Crystal  Symmetry  Functional  Result  experimental value
Ba2 Hf1 O6 Ti1  P4mm, No. 99  HSE06 hybrid DFT  calculated min. direct gap 4.09 eV  -
In1 La1 S3  Pnma, No. 62  r2SCAN+rVV10  E_form -1.67 eV per atom  -
YInSe3  Pnma  r2SCAN+rVV10  total magnetic moment per atom 0.00 μB/atom  -
(10-10) hcp cobalt surface  P63/mmc, No. 194  r2SCAN meta-GGA  surface energy γ 2.37 J/m2  Co (β (HCP), P63/mmc): mean surface energy 2.1 J/m²
(10-11) hexagonal diamond silicon surface  P63/mmc, No. 194  r2SCAN meta-GGA  surface energy γ 1.58 J/m2  Si (Fd-3m): surface energy 1.24 J/m²
(10-14) B2 Ca3 Rh7 surface  R-3m, No. 166  r2SCAN meta-GGA  work function φ 3.40 eV  -
Sr2Hf3O8  C2/m  HSE06 hybrid DFT  E_form -3.46 eV per atom  -
TlDy3Te2  Immm  r2SCAN meta-GGA  volume per atom 29.3 Å3/atom  -
BaBiO2(NO3)  Cm  r2SCANh  clamped-ion dielectric permittivity ε(∞) 3.26; lowest Γ-point optical vibrational wavenumber 17 cm-1; highest Γ-point phonon frequency including LO–TO splitting 1521 cm-1  -
Ba1 N8 Si6  Imm2, No. 44  r2SCAN+rVV10  bulk modulus 174 GPa  -
calcium ferrate(VI)  P2/c, No. 13  HSE06 hybrid DFT  calculated min. direct gap 2.28 eV  -
Cd3 Mg2 Se5  I-4m2, No. 119  DD-r2SCANH with spin-orbit coupling  calculated electronic band gap 2.71 eV  -